First-principles data

1. ZnAl2S4 (Fd-3m): rev-vdW-DF2 density 3.25 g/cm³, energy above competing phases -39 meV/atom; vs experiment: density 3.25 g/cm³ (spinel, experimental density)
2. triclinic CaNb₄VO₁₂ (P1, triclinic): r2SCAN+U density 4.72 g/cm³, energy above competing phases 74 meV/atom
3. tetragonal Ag₂HgSiTe₄ (I4̄, tetragonal): r2SCAN+rVV10 density 6.38 g/cm³, energy above competing phases 10 meV/atom, cohesive energy 2.84 eV/atom
4. Nb5In (Cmmm): r²SCAN density 8.67 g/cm³, energy above competing phases 8 meV/atom, cohesive energy 5.81 eV/atom, states at Fermi level 0.78 per eV per atom
5. MnNi7 (Fm-3m): r²SCAN density 8.92 g/cm³, energy above competing phases 17 meV/atom, cohesive energy 4.54 eV/atom, states at Fermi level 0.91 per eV per atom
6. monoclinic Ti₃Se₄ (C2/m, monoclinic): r²SCAN density 5.41 g/cm³, energy above competing phases 11 meV/atom, cohesive energy 4.81 eV/atom, states at Fermi level 0.41 per eV per atom
7. orthorhombic Y₂CuGaGe₂ (Imm2, orthorhombic): r²SCAN density 6.32 g/cm³, energy above competing phases 10 meV/atom, cohesive energy 4.55 eV/atom, states at Fermi level 0.39 per eV per atom
8. orthorhombic RbF₃ (P2₁2₁2₁, orthorhombic): r²SCAN density 3.27 g/cm³, energy above competing phases -16 meV/atom, cohesive energy 2.41 eV/atom